First-principles data

hydroxylated (-111)-oriented monoclinic HfO2 surface with 2.3 × 10¹⁴ terminal and 2.3 × 10¹⁴ bridging OH per cm², loss peak (mostly the O-H stretch of hydrogen-bonded OH bonded to two Hf) in the infrared difference spectrum (after less before, reacting groups only, field normal to the surface, 20 cm-1 line width) of the step O-H* + Ru(EtCp)(dmpd) → O-Ru(EtCp)* + Hdmpd (dmpd = 2,4-dimethylpentadienyl), cell area 1.3 nm² by r2SCAN+rVV10 (remark: such values missed their lab check in r2SCAN+rVV10; the product may have lower forms) → harmonic wavenumber 3112 cm-1
α-cristobalite SiO2(101) with 4.9 single silanols per nm², loss peak (mostly the O-H stretch of hydrogen-bonded OH bonded to Si) in the infrared difference spectrum (after less before, reacting groups only, field normal to the surface, 20 cm-1 line width) of the step O-HfCl3* + N2H4 → O-HfCl2(NHNH2)* + HCl (earlier: HfCl4 binds at O-H and loses Cl as HCl), 1.6 nm² cell by r2SCAN+rVV10 (remark: not checked against measurements; the product may have lower forms) → infrared intensity lost (per cell, as that of one line of the same height) 110 km/mol